DFT results

[HSE06] Si→Sn substitution at the NiSi(001)/Si(001) junction interface, 1.12×10¹⁴ per cm² (remark: an idealized interface; the same calculation in r2SCAN failed its lab check): electron barrier = 0.87 eV, hole barrier = 0.28 eV
[r²SCAN+rVV10 with HSE06 band edges] cubic Laves phase LuIr2(110)/monoclinic Lu2WO6(001) interface (remark: this method failed a lab check: a barrier's change between two metals on one substrate): electron barrier = 0.50 eV, hole barrier = 4.24 eV
[r²SCAN with HSE06 band edges] c-BN(110) contacted by ErSi (remark: this method failed its lab check; 4f levels left out): electron barrier = 2.86 eV, hole barrier = 2.92 eV
[r²SCAN+rVV10 with HSE06 band edges] Al(111)–ZrNCl monolayer interface (remark: this method failed a lab check: a barrier's change between two contacts, against spectra): electron barrier = 0.196 eV, hole barrier = 2.685 eV
[r2SCAN] Si in place of Ge at the interface of TiGe2(010) on Ge(001), 1.24×10¹⁴ per cm² (remark: the Fermi level reaches a band edge; an idealized interface; this method failed its lab check): electron barrier = 0.32 eV, hole barrier = 0.03 eV
[r²SCAN with HSE06 band edges] AlP(001) contacted by Cr3Si (remark: this method failed a lab check: a barrier's change between two contacts on one III–V crystal; this method failed a lab check: a barrier's change between two nitrides or other such compounds on Si or Ge): electron barrier = 0.58 eV, hole barrier = 1.68 eV
[r²SCAN+rVV10 with HSE06 band edges] rutile-type IrO2(100)/tetragonal Si3Ge(112) [diamond structure (110)] interface (remark: this method failed a lab check: a barrier's change between two metals on one substrate): electron barrier = 0.67 eV, hole barrier = 0.15 eV
[r²SCAN+rVV10 with HSE06 band edges] VTe2–TiS3 monolayer interface (remark: this method failed a lab check: a barrier's change between two contacts, against spectra): electron barrier = 0.383 eV, hole barrier = 0.732 eV
[r²SCAN+rVV10 with HSE06 band edges] P4/mmm TiAl(101) on P63mc AlN(11-20) (remark: this method failed a lab check: a barrier's change between two metals on one substrate): electron barrier = 2.65 eV, hole barrier = 2.99 eV
[r²SCAN with HSE06 band edges] AlGaSb2(110) contacted by RuGa (remark: this method failed its lab check): electron barrier = 0.58 eV, hole barrier = 0.27 eV
[r²SCAN with hybrid band edges] GaN/a-Zr0.7Si0.3O1.71N0.19 interface (remark: a learned potential made the glass; this method failed a lab check: barrier for electrons): electron barrier = 1.897 eV
[r²SCAN+rVV10 with HSE06 band edges] monolayer α-In2Se3 (octahedral In down) on HfN(100) (remark: the sheet didn't stay whole; this method failed a lab check: a barrier's change between two contacts, against spectra): electron barrier = -0.562 eV, hole barrier = 2.10 eV
[r²SCAN+rVV10 with HSE06 band edges] hexagonal NiAs(10-10)/trigonal GeO2(10-11) interface (remark: this method failed a lab check: a barrier's change between two metals on one substrate): electron barrier = 1.38 eV, hole barrier = 4.05 eV
[r²SCAN+rVV10 with HSE06 band edges] tetragonal Pd4Se(001)/rhombohedral SbI3(0001) interface (remark: this method failed a lab check: a barrier's change between two metals on one substrate): electron barrier = 0.74 eV, hole barrier = 1.45 eV
[r²SCAN with HSE06 band edges] Gd3Si5 on AlGaAs2(001) (remark: this method failed a lab check: a barrier's change between two contacts on one III–V crystal; this method failed a lab check: a barrier's change between two nitrides or other such compounds on Si or Ge; 4f levels left out): electron barrier = 0.41 eV, hole barrier = 1.33 eV
[r²SCAN with HSE06 band edges] EuSi2 on Si(001), with segregated Bi (remark: this method failed its lab check): electron barrier = 0.43 eV, hole barrier = 0.69 eV
[r²SCAN+rVV10 with HSE06 band edges] NiAl(110) coating on CdF2(111): electron barrier = 0.18 eV
[r²SCAN+rVV10 with HSE06 band edges] Pd(001) coating on PbF2(111): electron barrier = 2.84 eV
[r²SCAN+rVV10 with HSE06 band edges] cubic LaPt2(111)/rhombohedral ZnSnF6(01-12) interface (remark: this method failed a lab check: a barrier's change between two metals on one substrate): electron barrier = -0.04 eV, hole barrier = 6.36 eV
[r²SCAN+rVV10 with HSE06 band edges] trigonal TiSe2(0001)/hexagonal MoSe2(0001) interface (remark: this method failed a lab check: a barrier's change between two metals on one substrate): electron barrier = 1.18 eV, hole barrier = 0.22 eV
[r²SCAN+rVV10 with HSE06 band edges] tetragonal Mo2N(101)/GaSe(0001) [P6_3/mmc] interface (remark: this method failed a lab check: a barrier's change between two metals on one substrate): electron barrier = 1.48 eV, hole barrier = 0.31 eV
[r²SCAN+rVV10 with HSE06 band edges] CuPd(110) coating on YOF(0001): electron barrier = 3.54 eV
[r²SCAN with HSE06 band edges] 6H-SiC(0001) contacted by TiN (remark: this method failed its lab check): electron barrier = 1.45 eV, hole barrier = 1.46 eV
[r²SCAN with HSE06 band edges] AlN(0001) contacted by Sn4As3 (remark: this method failed its lab check): electron barrier = 2.15 eV, hole barrier = 3.46 eV
[r²SCAN+rVV10 with HSE06 band edges] cubic YH2(110)/tetragonal WO3(001) interface (remark: this method failed a lab check: a barrier's change between two metals on one substrate): electron barrier = -0.77 eV, hole barrier = 2.43 eV
[r²SCAN+rVV10 with HSE06 band edges] Ir(001) on InTaO4(010) (wolframite structure): electron barrier = 2.00 eV
[r²SCAN+rVV10 with HSE06 band edges] CrSi2-type NbGe2(10-11)/polar orthorhombic ZrO2(100) interface (remark: this method failed a lab check: a barrier's change between two metals on one substrate): electron barrier = 1.82 eV, hole barrier = 3.68 eV
[r²SCAN+rVV10 with HSE06 band edges] B1 TbTe(100)/monoclinic Cu2GeS3(010) interface (remark: this method failed a lab check: a barrier's change between two metals on one substrate; 4f levels left out): electron barrier = 0.11 eV, hole barrier = 1.12 eV
[r²SCAN+rVV10 with HSE06 band edges] PdBi2–PtS2 monolayer interface (remark: this method failed a lab check: a barrier's change between two contacts, against spectra): electron barrier = 0.61 eV, hole barrier = 2.04 eV
[r²SCAN+rVV10 with HSE06 band edges] P213 PtAl(110) on F-43m GaSb(110) (remark: this method failed a lab check: a barrier's change between two metals on one substrate): electron barrier = 0.41 eV, hole barrier = 0.21 eV
[r²SCAN+rVV10 with HSE06 band edges] Fd-3m Ti2C(110) on Fm-3m Cs2ZrCl6(110) (remark: this method failed a lab check: a barrier's change between two metals on one substrate): electron barrier = 0.41 eV, hole barrier = 4.52 eV
[r²SCAN with HSE06 band edges] Hf2Si on Si(111), with segregated Ag (remark: this method failed its lab check): electron barrier = 0.52 eV, hole barrier = 0.60 eV